First-principles data

Pb$_3$ZnSe$_4$ (I-42m) by r²SCAN+rVV10+SOC → electron band mass 0.51 mₑ
LaCo$_2$Ga$_2$B (P4/mmm) by LDA → theoretical E$_g$ 0.00 eV
Pt$_7$Ni$_2$ (P-31m), +1.6% biaxial strain parallel to (11-20) by SevenNet-0 (machine-learned potential) (remark: without LO-TO splitting) → ω$_{max}$(Γ) 191 1/cm
CaTeF$_6$ (Fm-3m) by SevenNet-0 (machine-learned potential) → formation energy per atom -2.72 eV atom⁻¹